Simulation summary

* BaRh2Pb2 (space group #139), (001) slab, another cut: DFT-PBE specific surface energy 0.6 J/m2
* BaMg3SnBiF (space group P4/nmm): DFT (r2SCAN) cell volume per atom 26 Å3/atom
* rhombohedral sodium hexafluoroarsenate (space group #148): DFT (r2SCAN) total magnetic moment per atom 0.0 μB per atom
* TaO(AsO4) (space group #29): DD-r2SCANH with spin-orbit coupling calculated VBM–CBM gap 6.6 eV